crystal, system, functional, remark, result
"TiN (100), bare", "full inhibitor layer of phenol (bound by phenol → C6H5O* + ½ H2), A = 1.78 nm², θ = 5.6 molecules nm⁻²", r2SCAN+rVV10, its electronic state is in doubt, "vacuum level relative to the Fermi level, E_vac − EF 3.52 eV"
bare W(110), "reaction MoCl5 → MoCl5* (between the inhibitors) at a full inhibitor layer of FC6H4NH2 (bound by FC6H4NH2 → C6H5NF* + ½ H2; 2.7 per nm²), 1.48 nm² cell, gas at 10 Pa", transition-state theory on optB88-vdW//r2SCAN+rVV10, "not checked against measurements; each molecule is taken to wait as the bound ion; from a constrained structure, not a true saddle; the adsorbed precursor is ionized, so this holds only at about one per cell; the inhibitors move aside, over an unknown barrier; the top may be a constrained point on the way into the layer; with estimated vibrations", kB T² d ln k/dT for the reaction from the adsorbed state at 400 °C 2.12 eV; log10(k/s⁻¹) from the adsorbed state at 400 °C -4.1
a-HfO₂ with an OH site density of 6.7 sites/nm², "reaction [C6H5FN]* + HfCl4 → Cl* + [C6H5FN]HfCl3 at a full inhibitor layer of FC6H4NH2 (bound by FC6H4NH2 + OH* → C6H5NF* + H2O; 3.3 per nm²), lateral cell area 1.19 nm², under 10 Pa of gas", transition-state theory on rev-vdW-DF2//r2SCAN+rVV10, "not checked against measurements; from a constrained structure, not a true saddle; in the adsorbed product the ligand only bridges to the surface; one patch of a glass that a learned potential made; the constraint may raise the top; with estimated vibrations", "log10(r_net / s⁻¹) per site at 150 °C, competing reactions neglected -1.9; log10(r_net / s⁻¹) per site at 250 °C, competing reactions neglected -1.8; log10(r_net / s⁻¹) per site at 350 °C, competing reactions neglected -1.7"
pristine Ru(0001), "reaction C8H10N* + H2O → PhNMe2 + OH* at a full inhibitor layer of N,N-dimethylaniline (bound by PhNMe2 → C8H10N* + ½ H2; 1.9 per nm²), lateral cell area 1.57 nm², under 10 Pa of gas", transition-state theory on r2SCAN+rVV10, this method missed its lab check on layers' densities and losses; a higher saddle may lie on the way; the loss may only thin the layer, "log10(r_net / s⁻¹) per site at 150 °C, competing reactions neglected -10.2; log10(r_net / s⁻¹) per site at 250 °C, competing reactions neglected -6.6; log10(r_net / s⁻¹) per site at 350 °C, competing reactions neglected -4.3; log10(r_net / s⁻¹) per site at 450 °C, competing reactions neglected -3.1"
bare Mo(110), "Si(NCO)4 adsorbed on a full inhibitor layer of butanethiol (bound by BuSH → C4H9S* + ½ H2; 5.9 per nm²), 1.54 nm² cell", r2SCAN+rVV10, not checked against measurements, "molecular adsorption energy, E(surface + molecule) − E(surface) − E(molecule) -0.51 eV"
amorphous Si₃N₄ with 4.3 NH₂ and 4.3 NH per 100 Å² of surface, "reaction Mo(C6H6)2 → Mo(C6H6)* + C6H6 at a full inhibitor layer of acetylacetone (enol) (bound by Hacac + NH2* → C5H7O2* + NH3; 3.4 per nm²), less one molecule per cell,, in-plane cell area 1.16 nm²", HSE06-D3(BJ)//r2SCAN+rVV10, not checked against measurements; an unconfirmed saddle; its edge-sharing tetrahedra may be unusually reactive; one patch of a glass that a learned potential made; the slab has a lower form, energy barrier with respect to the adsorbed state 2.85 eV
bare Rh(111), "HfCl4 adsorbed on a full inhibitor layer of aniline (bound by aniline → C6H6N* + ½ H2; 3.0 per nm²), less one molecule per cell,, 0.99 nm² cell", r2SCAN+rVV10, "r2SCAN+rVV10's magnetism here may be an artefact; the inhibitors move aside, over an unknown barrier", "shortest chlorine–rhodium distance, from the molecule to the surface 2.44 Å; d_min(Hf_molecule–N_inhibitor) 2.05 Å; vertical distance of the precursor's Hf above the undisturbed layer's highest heavy atom 1.0 Å; Q_Bader(adsorbate) -0.09 e"
amorphous Al2O3 with 7.2 OH per nm², "reaction SiMe2Cl2 → SiMe2Cl* + Cl* (with one of the surface's OH pulled off it and onto the Si in the product's settled form, so that the unit has no bond to the surface; SiMe2Cl2 = dichlorodimethylsilane), 1.11 nm² cell", optB88-vdW//r2SCAN+rVV10, "not checked against measurements; a product has no bond to the surface, and might desorb; one patch of a glass that a learned potential made; the slab has a lower form", "E(adsorbed products) − E(separated reactants), with the surface annealed -1.42 eV"
"amorphous Si₂N₂O functionalized with NH₂ at 1.7/nm², OH at 3.4/nm² and NH at 3.4/nm²", "reaction N-H* + Hf(MeCp)2Me(OMe) → N-Hf(MeCp)2Me* + MeOH (Hf(MeCp)2Me(OMe) = methoxo(methyl)bis(methylcyclopentadienyl)hafnium), lateral cell area 1.18 nm², under 10 Pa of gas", transition-state theory on ωB97M-V//r2SCAN+rVV10, r2SCAN+rVV10 missed its lab check on sticking probabilities; its edge-sharing tetrahedra may be unusually reactive; one patch of a glass that a learned potential made; the slab has a lower form; with estimated vibrations, "log10(r_net / s⁻¹) per site at 150 °C, competing reactions neglected -5.9; log10(r_net / s⁻¹) per site at 250 °C, competing reactions neglected -5.5; log10(r_net / s⁻¹) per site at 350 °C, competing reactions neglected -5.2; log10(r_net / s⁻¹) per site at 450 °C, competing reactions neglected -5.0"
Si₀.₅Ge₀.₅(100)(2×1) at 1 ML H coverage (one H on each dimer atom), "MoF6 adsorbed, lateral cell area 1.22 nm², under 10 Pa of gas", transition-state theory on r2SCAN+rVV10, not checked against measurements; an electron probably moves on adsorption; one random arrangement of the alloy, "common logarithm of the fraction of sites occupied by the intact molecule at equilibrium at 250 °C, disregarding reactions -5.6"
"bare TaN(100) (cubic, distorted)", "tetrakis(dimethylamido)hafnium adsorbed on a full inhibitor layer of (dimethylamino)trimethylsilane (bound by SiMe3(NMe2) → SiC5H14N* + ½ H2; 1.9 per nm²), less one molecule per cell,, in-plane cell area 1.54 nm²", r2SCAN+rVV10, not checked against measurements; the ideal slab's distortion is peculiar to this cell, "molecular adsorption energy, E(surface + molecule) − E(surface) − E(molecule) -1.71 eV"
bare Co(0001), "reaction Hf(NMe2)4 → Hf(NMe2)3* + NMe2* (Hf(NMe2)4 = tetrakis(dimethylamido)hafnium) at a full inhibitor layer of butylphosphonic acid (bound by BuPO3H2 → PC4H10O3* + ½ H2; 5.4 per nm²), 1.47 nm² cell, gas at 10 Pa", transition-state theory on optB88-vdW//r2SCAN+rVV10, "not checked against measurements; a surface atom is drawn up, over an unknown barrier; from a constrained structure, not a true saddle; the top may be a constrained point on the way into the layer; with estimated vibrations", log10(k/s⁻¹) from the adsorbed state at 250 °C -38.6
pristine Pt(111), "reaction C2H3O2* → CH3* + CO2 at a full inhibitor layer of acetic acid (bound by AcOH → C2H3O2* + ½ H2; 7.2 per nm²), in-plane cell area 1.67 nm²", r2SCAN+rVV10, -, "C-C distance at the transition state, for a bond that the reaction breaks 2.00 Å; O-Pt interatomic distance at the TS geometry (shorter of two bonds broken in the reaction) 2.18 Å; oxygen–platinum distance in the transition state for the longer of the two such bonds broken in the reaction 4.23 Å; lower bound on the saddle-point imaginary frequency 784 cm-1; zero-point energy correction to the activation energy -0.12 eV"
"Si(100)-(2×1), with one H on each dimer atom, carrying the product of Si-H* + MoCp2H2 → Si-MoH2(C5H5)* + CpH", "H2 adsorbed, in-plane cell area 1.18 nm²", r2SCAN+rVV10, the precursor's own reaction is doubtful, minimum adsorbate–surface H–H distance 2.69 Å
pristine Cu(111), "reaction [C4H9S]* + Ru(dmpd)2 → dmpd* + [C4H9S]Ru(dmpd) (Ru(dmpd)2 = bis(2,4-dimethylpentadienyl)ruthenium) at a full inhibitor layer of butanethiol (bound by BuSH → C4H9S* + ½ H2; 6.1 per nm²), less one molecule per cell,, lateral cell area 1.48 nm², under 10 Pa of gas", transition-state theory on optB88-vdW//r2SCAN+rVV10, "not checked against measurements; an inhibitor lifts off the surface, over an unknown barrier; from a constrained structure, not a true saddle; with estimated vibrations", log10(k/s⁻¹) from the adsorbed state at 250 °C -29.2
"disordered RuO2 layer on Ru(0001), with 3.8 OH per nm² (a model of ruthenium's native oxide)", "reaction [C4H9S]* + HfCl4 → Cl* + [C4H9S]HfCl3 at a full inhibitor layer of butanethiol (bound by BuSH + OH* → C4H9S* + H2O; 3.8 per nm²), 1.57 nm² cell, gas at 10 Pa", transition-state theory on r2SCAN+rVV10, "not checked against measurements; from a constrained structure, not a true saddle; its electronic state is in doubt; one patch of a glass that a learned potential made; with estimated vibrations", kB T² d ln k/dT for the reaction from the adsorbed state at 250 °C 1.48 eV; log10 of the frequency factor for reaction of the adsorbed molecule in s⁻¹ at 250 °C 13.1; log10(k/s⁻¹) from the adsorbed state at 250 °C -1.1; log10 of the reaction probability at 250 °C -10.9
OH-covered wurtzite CoO(0001) (5.7 bridging OH/nm²) as a model for the native oxide on Co, "reaction C6H11O* + H2O → C6H12O + OH* at a full inhibitor layer of 3-hexyne (bound by hexyne + H* → C6H11*; 2.8 per nm²), in-plane cell area 1.40 nm²", optB88-vdW//r2SCAN+rVV10, r2SCAN+rVV10 missed its lab check on layers' densities and losses; a higher saddle may lie on the way; includes a rearrangement of the surface; the top comes before the co-reactant splits; this method nearly closes the oxide's gap, energy barrier with respect to the adsorbed state 1.34 eV
OH-terminated a-MoO₃ (4.1 OH/nm²) as a model for molybdenum native oxide, "reaction O-H* + RuCp2 → O-Ru(C5H5)* + CpH (RuCp2 = bis(cyclopentadienyl)ruthenium), lateral cell area 1.46 nm², under 10 Pa of gas", transition-state theory on optB88-vdW//r2SCAN+rVV10, "r2SCAN+rVV10 missed its lab check on sticking probabilities; a structure isn't fully relaxed; an electron probably moves on adsorption; an upper limit; from a constrained structure, not a true saddle; its electronic state is in doubt; one patch of a glass that a learned potential made; the adsorbed molecule is an ion; with estimated vibrations", "log10(r_net / s⁻¹) per site at 150 °C, competing reactions neglected -11.3; log10(r_net / s⁻¹) per site at 250 °C, competing reactions neglected -8.3; log10(r_net / s⁻¹) per site at 350 °C, competing reactions neglected -7.0; log10(r_net / s⁻¹) per site at 450 °C, competing reactions neglected -6.0"
Cu2O(100) with 5.6 bridging OH per nm² (a model of copper's native oxide), "reaction HfCl4 → HfCl3* + Cl* at a full inhibitor layer of 3-hexyne (bound by hexyne + H* → C6H11*; 2.8 per nm²), 1.43 nm² cell, gas at 10 Pa", transition-state theory on rev-vdW-DF2//r2SCAN+rVV10, "not checked against measurements; from a constrained structure, not a true saddle; in the adsorbed product the ligand only bridges to the surface; no saddle was found; the product can fall back, so it assumes a further step that takes 1 s; with estimated vibrations", "log10(r_net / s⁻¹) per site at 150 °C, competing reactions neglected -0.5; log10(r_net / s⁻¹) per site at 250 °C, competing reactions neglected -2.8; log10(r_net / s⁻¹) per site at 350 °C, competing reactions neglected -4.3"
"hydroxylated hexagonal La2O3(0001), with 10.0 OH per nm²", "reaction [C6H6N]* + Ru(EtCp)2 → EtCp* + [C6H6N]Ru(EtCp) (Ru(EtCp)2 = bis(ethylcyclopentadienyl)ruthenium) at a full inhibitor layer of aniline (bound by aniline + OH* → C6H6N* + H2O; 3.3 per nm²), less one molecule per cell,, 1.20 nm² cell", optB88-vdW//r2SCAN+rVV10, "not checked against measurements; from a constrained structure, not a true saddle; the constraint may raise the top; the slab has a lower form; the surface has many forms, and lower ones may exist; the true top may be higher", transition-state energy relative to the separated reactants 3.03 eV; energy barrier with respect to the adsorbed state 4.18 eV
a-SiO₂ with an OH site density of 4.1 sites/nm², "reaction [C2H3O2]* + RuCpEt(CO)2 → [C2H3O2]Ru(C5H5)Et(CO)* + CO (RuCpEt(CO)2 = dicarbonyl(cyclopentadienyl)(ethyl)ruthenium) at a full inhibitor layer of acetic acid (bound by AcOH + OH* → C2H3O2* + H2O; 3.4 per nm²), less one molecule per cell,, in-plane cell area 1.45 nm²", ωB97M-V//r2SCAN+rVV10, not checked against measurements; an unconfirmed saddle; one patch of a glass that a learned potential made; the slab has a lower form, transition-state energy relative to the separated reactants 1.86 eV; energy barrier with respect to the adsorbed state 2.66 eV
"Si0.5Ge0.5(100), with OH on each dimer's Si and H on its Ge, on alternate sides of the row versus amorphous SiO2 with 4.1 OH per nm²", "initial uptake of tricarbonyl(trimethylenemethane)ruthenium with no inhibitor, precursor at 10 Pa", transition-state theory on ωB97M-V//r2SCAN+rVV10 (no better than guessing on published processes), "r2SCAN+rVV10 missed its lab check on sticking probabilities; first steps on ideal surfaces, not a film's selectivity; one patch of a glass that a learned potential made; the limits are for a further step that takes 1 s or no time; the reference surface relaxed to a lower form; the slab has a lower form; this approach missed its lab check on selectivity; uptake on hydroxylated SiGe is rough", lower limit of log10 of the uptake rate on hydroxylated SiGe over that on SiO2 (350 °C) -6.4; upper limit of log10 of the uptake rate on hydroxylated SiGe over that on SiO2 (350 °C) -1.4
"TiC (100), bare", "reaction C4H9S* → C4H8 + SH* at a full inhibitor layer of butanethiol (bound by BuSH → C4H9S* + H*; 2.5 per nm²), in-plane cell area 1.21 nm²", r2SCAN+rVV10, -, H–S bond length of the newly formed bond in the product 1.40 Å
(2×1)-reconstructed Si(100) with each dimer atom capped by a single H compared with amorphous SiO₂ bearing 4.1 OH/nm², "initial uptake of bis(acetylacetonato)dicarbonylruthenium with no inhibitor, precursor supplied at 10 Pa", transition-state theory on HSE06-D3(BJ)//r2SCAN+rVV10 (no better than guessing on published processes), "r2SCAN+rVV10 missed its lab check on sticking probabilities; first steps on ideal surfaces, not a film's selectivity; one patch of a glass that a learned potential made; the limits are for a further step that takes 1 s or no time; the slab has a lower form; this approach missed its lab check on selectivity; uptake on H-terminated Si may be too low; uptake on SiO2 is rough", lower-bound log10 uptake selectivity (rate on H-terminated Si over rate on SiO₂) at 150 °C -13.1; upper bound on log10 of the ratio of the uptake rate on H-terminated Si to that on SiO₂ at 150 °C -6.2
"AlN(0001), with NH2 on three in four of the top Al atoms and NH3 on the rest, carrying the product of N-H* + Ru(EtCp)(NC4H4) → N-Ru(EtCp)* + pyrrole", "H2 adsorbed, in-plane cell area 1.00 nm²", HSE06-D3(BJ)//r2SCAN+rVV10, not checked against measurements; the polar slab has an unscreened field; the precursor's own reaction is doubtful, "molecular adsorption energy, E(surface + molecule) − E(surface) − E(molecule) -0.09 eV"
clean Cu(111) vs. amorphous TiO₂ with 4.1 OH/nm², "initial uptake of tetraisopropoxohafnium with no inhibitor, precursor supplied at 10 Pa", transition-state theory on r2SCAN+rVV10 (no better than guessing on published processes), "this method missed its lab check on sticking probabilities; first steps on ideal surfaces, not a film's selectivity; one patch of a glass that a learned potential made; this approach missed its lab check on selectivity; uptake on Cu(111) may be too high; uptake on TiO2 may be too high", log10(R_Cu(111)/R_TiO₂) for uptake at 350 °C 0.0
bare Ir(111), "reaction Hf(NMe2)4 → Hf(NMe2)3* + NMe2* (Hf(NMe2)4 = tetrakis(dimethylamido)hafnium), 1.02 nm² cell, gas at 10 Pa", transition-state theory on r2SCAN+rVV10, this method missed its lab check on sticking probabilities; crowded by its periodic images; the saddle may be that of another motion; with estimated vibrations, log10 of the frequency factor for reaction of the adsorbed molecule in s⁻¹ at 250 °C 13.8; log10(k/s⁻¹) from the adsorbed state at 250 °C 6.3
amorphous Ta2O5 with 4.7 OH per nm², "MoCl5 adsorbed on a full inhibitor layer of butanethiol (bound by BuSH + OH* → C4H9S* + H2O; 3.1 per nm²), less one molecule per cell,, 1.27 nm² cell", transition-state theory on optB88-vdW//r2SCAN+rVV10, not checked against measurements; one patch of a glass that a learned potential made; the slab has a lower form; with estimated vibrations, Arrhenius E_des for intact molecular desorption at 400 °C 1.47 eV; common logarithm of k_des in s⁻¹ for the molecularly adsorbed species leaving intact at 250 °C 3.1; common logarithm of k_des in s⁻¹ for the molecularly adsorbed species leaving intact at 400 °C 6.3; common logarithm of k_des in s⁻¹ for the molecularly adsorbed species leaving intact at 550 °C 8.3